Calculated properties

| Crystal | Symmetry | Theory | Result |
|---|---|---|---|
| orthorhombic RuPt | Pmmn | DFT (r2SCAN) | Fermi-level DOS projected onto Ru 4d orbitals (per eV per Ru atom) 0.96; Fermi-level DOS projected onto Pt 5d orbitals (per eV per Pt atom) 0.65 |
| hexagonal Lu<sub>8</sub>CoIn<sub>3</sub> | P6<sub>3</sub>mc | DFT (r2SCAN) | calculated band gap E<sub>g</sub> 0.00 eV |
| orthorhombic SrAl<sub>2</sub>Te<sub>4</sub> | Cccm | r2SCAN+rVV10 | E(VB) − E(VB−1) 0.00 eV |
| triclinic KTa<sub>2</sub>Cl<sub>11</sub> | P-1 | r2SCAN+rVV10 | mean atomic volume 26.6 Å³/atom |
| orthorhombic YSc<sub>2</sub>IrO<sub>8</sub> | Cmmm | DFT (r2SCAN) | net magnetic moment μ 0.00 μB per atom |
| tetragonal CoSn<sub>2</sub> | I4/mcm | DFT (r2SCAN) | V<sub>zz</sub>(Co) -1.24 ×10²¹ V/m²; quadrupole asymmetry parameter for cobalt 0.00; absolute value of the nuclear quadrupole coupling constant of cobalt 12.6 MHz; highest Co NQR frequency 2.70 MHz; V<sub>zz</sub>(Sn) -10.4 ×10²¹ V/m²; quadrupole asymmetry parameter for tin 0.10 |
| orthorhombic Ti<sub>3</sub>V<sub>2</sub>Ga<sub>3</sub> | Immm | DFT (r2SCAN) | mean atomic volume 15.2 Å³/atom |
| monoclinic SrPt<sub>4</sub>As<sub>6</sub> | C2/c | DFT (r2SCAN) | heat of formation -0.77 eV per atom |